{"compound": "amorphous SiO2 with free OH at a surface density of 1.4 groups/nm²", "system": "one impact of a neutral 5 eV F atom, incident along the normal, aimed at a point 0.1 Å from the highest Si atom, on a line that passes 1.28 Å from O at the top and 1.96 Å from H 0.1 Å above the top, slab at 0 K", "method": "r2SCAN molecular dynamics", "remark": "the total energy wasn't well conserved; one trajectory, not a mean; a learned potential made the glass", "maximum O recoil energy in the slab [eV]": 1.66, "maximum Si recoil energy in the slab [eV]": 0.74, "maximum H recoil energy in the slab [eV]": 0.26}